First-principles data

Li2SrSnTe2Se2 (Fmm2) / r2SCAN+D3(BJ)-ATM (remark: doubtful: it includes the strain energy of another functional's geometry) / Li2SrSnSe4–Li2SrSnTe4 mixing energy (I-42m endmembers as reference) 15.84 meV/atom